{"formula": "In6GaAlN8", "sg": "#8", "case": "Va_N^{0} center (site 3 of 8), 32-atom cell, from the pure elements", "xc": "vdW-DF3-opt2", "remark": "doubtful: it includes the strain energy of another functional's geometry", "formation energy [eV]": 2.90}
{"formula": "Pt2S3", "sg": "R-3m", "case": "neutral S vacancy (site 2 of 3), 30-atom cell, S-rich", "xc": "r2SCAN+D3(BJ)", "formation energy [eV]": 2.25}
{"formula": "Cd7HgS2Se6", "sg": "#156", "case": "Va_Cd^{0} center (site 2 of 3), 32-atom cell, from the pure elements", "xc": "HSE", "remark": "doubtful: it includes the strain energy of another functional's geometry", "formation energy [eV]": 4.48}
{"formula": "Au3TaSe4", "sg": "#215", "case": "Se_Au^{0} center, 32-atom cell, from the pure elements", "xc": "HSE", "remark": "doubtful: it includes the strain energy of another functional's geometry", "formation energy [eV]": 3.62}